At the transition-state theory on optB88-vdW//r2SCAN+rVV10 level, the reaction [C5H6N]* + Ru(tmm)(CO)3 → [C5H6N]Ru(tmm)(CO)2* + CO (Ru(tmm)(CO)3 = tricarbonyl(trimethylenemethane)ruthenium) at a full inhibitor layer of pyridine (bound by pyridine + H* → C5H6N*; 1.4 per nm²) on a-TiO₂ slab with 4.1 surface OH per nm² (1.46 nm² slab cell, gas phase at 10 Pa) (remark: not checked against measurements; from a constrained structure, not a true saddle; one patch of a glass that a learned potential made; the reference layer relaxed to a lower form; with estimated vibrations) shows a log10 k_fwd (k_fwd in s⁻¹, adsorbed reactant) at 250 °C of -9.3. At the HSE06 ΔSCF on r2SCAN+rVV10 geometries level, a C atom (bonded to 3 H and Al; one of 3 alike) of intact adsorbed AlMe3 on amorphous Si₃N₄ (NH₂: 4.3 nm⁻², NH: 4.3 nm⁻²) (coverage 0.86 × 10¹⁴ cm⁻²) (remark: not checked against measurements; one small patch, and a learned potential made the glass; the surface is metastable, as it has a lower form) shows a C 1s binding energy shift relative to C bonded to 3 H and Al in gas-phase trimethylaluminum of -2.46 eV. According to RPBE on rescaled r2SCAN geometries, a free-standing (11-20) slab, 1.22 nm thick, of hexagonal Ru (space group P6₃/mmc, hexagonal) (9-atomic-layer-thick film) (remark: this method missed its lab check on elements' work functions) has a Φ of 4.21 eV. At the ωB97M-V/C-PCM//B3LYP-D4 level, the aqueous cleavage of the Ge-Si bond of GeH(SiH3)F-SiH3 (a cluster model of SiGe) by F⁻ (3 further explicit waters, etchant at 1 mol/L, associative path) (remark: this method missed its lab check) shows a ΔG_RC relative to isolated reactants (T = 25 °C) of 22.6 kJ/mol, a Gibbs free energy of the first transition state (Ge-F bond formation) relative to the separated reactants at 25 °C of 28.8 kJ/mol, a ΔG of the first intermediate (adduct) vs. separated reactants at 25 °C of 6.4 kJ/mol, a G(INT2) − G(separated reactants) at 25 °C (bond broken, new group on the center) of 128.9 kJ/mol, a G_rel of the 3rd TS (H transfer, T = 25 °C, zero at separated reactants) of 135.7 kJ/mol and a Gibbs free energy of the product complex relative to the separated reactants at 25 °C of -11.5 kJ/mol. According to r2SCAN, Al/Nb co-substituted Pca2₁ HfO₂ (Al on 6.25% of cation sites, Nb on 6.25% of cation sites) (stress-free, one Hf₂₈Al₂Nb₂O₆₄ SQS, monodomain, 1 = long axis, 3 = polarization direction with fluorite as the nonpolar reference) (remark: not checked against measurements) has a C11 of 302 GPa, a C22 of 398 GPa, a C33 of 400 GPa, a C23 of 129 GPa, a C13 of 81 GPa and a C12 of 113 GPa. According to r2SCAN+rVV10 on rescaled rev-vdW-DF2 geometries, O(ads) on the Pd (100) facet (O at 1.6 at./nm², strongest binding site) (remark: the same calculation in rev-vdW-DF2 missed its lab check on pure metals) has a formation energy of adsorbed O from H₂O(g) with H₂(g) as by-product (negative means exothermic) of 0.93 eV. At the rev-vdW-DF2 level, the band of the scissor of CH2 bonded to two C (mixed with the antisymmetric deformation of CH3 bonded to C; one mode per cell) at the reacting site after the step O-H* + Si(nPr)Cl3 → O-Si(nPr)Cl2* + HCl on α-cristobalite SiO2(101) with 4.9 single silanols per nm² (1.6 nm² cell) (remark: such values missed their lab check in r2SCAN+rVV10; the product may have lower forms) shows a ν̃_harm of 1434 cm⁻¹. At the CCSD(T)//ωB97X-D3(BJ) level, the gas-phase dissociation CoMe(CO)2 → CoMe(CO) + CO (remark: not checked against measurements) shows an energy required to break the bond at T = 0 K of 0.88 eV.